{"formula": "ZrO2 (polar orthorhombic Pca2₁) doped with Y on 6.25% of the cation sublattice and charge-balanced by vacancies on 1.56% of O sites", "case": "(001) film, +2% biaxial strain, Zr30Y2O63 SQS cell, homogeneous polarization switching with polar and spacer layers interchanged", "xc": "r²SCAN+rVV10", "average anion displacement during polarization switching, measured against the cations [angstrom]": 0.480, "Z* of an anion averaged over its travel [e]": -1.88}
{"formula": "ZrO2 (polar orthorhombic Pca2₁) doped with Gd on 6.25% of the cation sublattice and charge-balanced by vacancies on 1.56% of O sites", "case": "+1% biaxially strained (111) film, disorder represented by a single Zr30Gd2O63 SQS, concerted polarization flip along the tetragonal pathway", "xc": "r²SCAN+rVV10", "remark": "the tetragonal structure is distorted", "average anion displacement during polarization switching, measured against the cations [angstrom]": 0.501, "Z* of an anion averaged over its travel [e]": -1.99}
{"formula": "vacancy-compensated, anion-doped Pca2₁ HfO2 with N on 3.12% of anion sites and 1.56% of O sites empty", "case": "stress-free Hf32O61N2 supercell, uniform ferroelectric switching through the tetragonal phase", "xc": "r²SCAN+rVV10", "average anion displacement during polarization switching, measured against the cations [angstrom]": 0.539, "Z* of an anion averaged over its travel [e]": -1.96}
{"formula": "polar orthorhombic (Pca2_1) HfO2, Gd on 6.25% of cation sites, Ti on 3.12% of cation sites, compensating O vacancies on 1.56% of O sites", "case": "unstressed, one Hf29Gd2TiO63 SQS, uniform polarization inversion, SA-type oxygen displacement across the cation planes, Pbcm structure on the path", "xc": "r²SCAN+rVV10", "average anion displacement during polarization switching, measured against the cations [angstrom]": 0.709, "Z* of an anion averaged over its travel [e]": -2.04}
{"formula": "polar orthorhombic (Pca2_1) HfO2, Al on 6.25% of cation sites, Sc on 6.25% of cation sites, compensating O vacancies on 3.12% of O sites", "case": "unstressed, a single quasi-random Hf28Al2Sc2O62 supercell, uniform P reversal in which polar and spacer layers trade places", "xc": "r²SCAN+rVV10", "average anion displacement during polarization switching, measured against the cations [angstrom]": 0.456, "Z* of an anion averaged over its travel [e]": -1.95}
{"formula": "polar orthorhombic (Pca21) ZrO2 with Sc on 6.25% of the cation sites and Ta on 6.25% of the cation sites", "case": "stress-free, one quasi-random Zr28Sc2Ta2O64 cell, uniform polarization reversal with the polar and spacer layers swapping roles", "xc": "r²SCAN+rVV10", "average anion displacement during polarization switching, measured against the cations [angstrom]": 0.572, "Z* of an anion averaged over its travel [e]": -1.97}
{"formula": "HfO2 (polar orthorhombic Pca2₁) doped with Al on 6.25% of the cation sublattice and charge-balanced by vacancies on 1.56% of O sites", "case": "(111) film, +1% biaxial strain, Hf30Al2O63 SQS cell, homogeneous polarization switching with polar and spacer layers interchanged", "xc": "r²SCAN+rVV10", "average anion displacement during polarization switching, measured against the cations [angstrom]": 0.459, "Z* of an anion averaged over its travel [e]": -1.93}
{"formula": "wurtzite ZnO with Ca on 8.33% of the cation sites", "case": "stress-free, one quasi-random Zn44Ca4O48 cell, uniform polarization reversal through the layered hexagonal structure", "xc": "r²SCAN+rVV10", "average anion displacement during polarization switching, measured against the cations [angstrom]": 1.213, "Z* of an anion averaged over its travel [e]": -2.00}
{"formula": "polar orthorhombic (Pca21) Hf0.5Zr0.5O2 with Ti on 6.25% of the cation sites", "case": "(111) film at -3% biaxial strain, one quasi-random Hf15Zr15Ti2O64 cell, uniform polarization reversal with the polar and spacer layers swapping roles", "xc": "r²SCAN+rVV10", "average anion displacement during polarization switching, measured against the cations [angstrom]": 0.616, "Z* of an anion averaged over its travel [e]": -1.97}
{"formula": "polar orthorhombic (Pca21) Hf0.5Zr0.5O2 with Lu on 12.5% of the cation sites and Ta on 12.5% of the cation sites", "case": "stress-free, one quasi-random Hf12Zr12Lu4Ta4O64 cell, uniform polarization reversal with the polar and spacer layers swapping roles", "xc": "r²SCAN+rVV10", "average anion displacement during polarization switching, measured against the cations [angstrom]": 0.573, "Z* of an anion averaged over its travel [e]": -1.96}
{"formula": "polar Pca2₁ phase of ZrO2 with 6.25 cat.% Ga and F on 3.12% of anion sites", "case": "unstressed, a single quasi-random Zr30Ga2O62F2 supercell, uniform P reversal in which polar and spacer layers trade places", "xc": "r²SCAN+rVV10", "average anion displacement during polarization switching, measured against the cations [angstrom]": 0.503, "Z* of an anion averaged over its travel [e]": -1.91}
{"formula": "Sc,Nb-codoped polar orthorhombic ZrO2 (Pca2₁) with 12.5% Sc and 12.5% Nb on the cation sites", "case": "stress-free, one Zr24Sc4Nb4O64 SQS, homogeneous ferroelectric reversal along the tetragonal-mediated path", "xc": "r²SCAN+rVV10", "average anion displacement during polarization switching, measured against the cations [angstrom]": 0.569, "Z* of an anion averaged over its travel [e]": -1.99}
{"formula": "AlN (wurtzite), Ca content 16.7% and Hf content 16.7% of cation sites", "case": "no applied stress, one quasirandom Al32Ca8Hf8N48 supercell, single-domain homogeneous reversal by way of the h-BN-type structure", "xc": "r²SCAN+rVV10", "average anion displacement during polarization switching, measured against the cations [angstrom]": 1.119, "Z* of an anion averaged over its travel [e]": -3.03}
{"formula": "polar orthorhombic (Pca21) HfO2 with uncompensated vacancies on 1.56% of the O sites", "case": "(001) film at -2% biaxial strain, Hf32O63 cell, uniform polarization reversal with oxygen crossing the cation planes, through Pbcm", "xc": "r²SCAN+rVV10", "average anion displacement during polarization switching, measured against the cations [angstrom]": 0.684, "Z* of an anion averaged over its travel [e]": -1.98}
{"formula": "polar orthorhombic (Pca2_1) ZrO2, Gd on 6.25% of cation sites, Ti on 3.12% of cation sites, compensating O vacancies on 1.56% of O sites", "case": "unstressed, one Zr29Gd2TiO63 SQS, uniform polarization inversion, SA-type oxygen displacement across the cation planes, Pbcm structure on the path", "xc": "r²SCAN+rVV10", "average anion displacement during polarization switching, measured against the cations [angstrom]": 0.723, "Z* of an anion averaged over its travel [e]": -2.02}
{"formula": "ferroelectric orthorhombic (Pca2_1) Hf0.5Zr0.5O2 with 1.56% uncompensated oxygen vacancies (per O site)", "case": "stress-free, one Hf16Zr16O63 SQS, homogeneous ferroelectric reversal along the tetragonal-mediated path", "xc": "r²SCAN+rVV10", "average anion displacement during polarization switching, measured against the cations [angstrom]": 0.592, "Z* of an anion averaged over its travel [e]": -1.96}
{"formula": "HfO2 (polar orthorhombic Pca2₁) doped with Ba on 6.25% of the cation sublattice and charge-balanced by vacancies on 3.12% of O sites", "case": "unstressed, one Hf30Ba2O62 SQS, uniform polarization inversion, SA-type oxygen displacement across the cation planes, Pbcm structure on the path", "xc": "r²SCAN+rVV10", "average anion displacement during polarization switching, measured against the cations [angstrom]": 0.647, "Z* of an anion averaged over its travel [e]": -2.06}
{"formula": "Pca2_1 Hf0.5Zr0.5O2:Sn with 6.25% Sn on the cation sublattice and 1.56% uncompensated O vacancies on the O sublattice", "case": "unstressed, a single quasi-random Hf15Zr15Sn2O63 supercell, uniform P reversal in which polar and spacer layers trade places", "xc": "r²SCAN+rVV10", "average anion displacement during polarization switching, measured against the cations [angstrom]": 0.546, "Z* of an anion averaged over its travel [e]": -1.96}
{"formula": "wurtzite AlN doped with 50% Er on the cation sites", "case": "no applied stress, one quasirandom Al24Er24N48 supercell, single-domain homogeneous reversal by way of the h-BN-type structure", "xc": "r²SCAN+rVV10", "average anion displacement during polarization switching, measured against the cations [angstrom]": 0.954, "Z* of an anion averaged over its travel [e]": -3.07}
{"formula": "HfO2:Ti (Pca2₁, Ti on 6.25% of cation sites)", "case": "unstressed, a single quasi-random Hf30Ti2O64 supercell, uniform P reversal in which polar and spacer layers trade places", "xc": "r²SCAN+rVV10", "average anion displacement during polarization switching, measured against the cations [angstrom]": 0.568, "Z* of an anion averaged over its travel [e]": -1.95}
{"formula": "wurtzite GaN doped with 8.33% Lu on the cation sites", "case": "Ga44Lu4N48 SQS (one configuration), (0001) film strained biaxially by -3%, homogeneous +P to -P or reverse switching through the layered hexagonal structure", "xc": "r²SCAN+rVV10", "average anion displacement during polarization switching, measured against the cations [angstrom]": 1.383, "Z* of an anion averaged over its travel [e]": -2.87}
{"formula": "Sc,Nb-codoped polar orthorhombic HfO2 (Pca2₁) with 3.12% Sc and 3.12% Nb on the cation sites", "case": "unstressed, a single quasi-random Hf30ScNbO64 supercell, uniform P reversal in which polar and spacer layers trade places", "xc": "r²SCAN+rVV10", "average anion displacement during polarization switching, measured against the cations [angstrom]": 0.570, "Z* of an anion averaged over its travel [e]": -1.95}
{"formula": "polar orthorhombic (Pca21) HfO2 with Lu on 3.12% of the cation sites and Ta on 3.12% of the cation sites", "case": "stress-free, one quasi-random Hf30LuTaO64 cell, uniform polarization reversal through the tetragonal structure", "xc": "r²SCAN+rVV10", "average anion displacement during polarization switching, measured against the cations [angstrom]": 0.573, "Z* of an anion averaged over its travel [e]": -1.95}
{"formula": "Hf-doped wurtzite AlN with Hf on 6.25% of cation sites and charge-compensating vacancies on 2.08% of cation sites", "case": "no applied stress, one quasirandom Al44Hf3N48 supercell, single-domain homogeneous reversal by way of the h-BN-type structure", "xc": "r²SCAN+rVV10", "average anion displacement during polarization switching, measured against the cations [angstrom]": 1.150, "Z* of an anion averaged over its travel [e]": -2.96}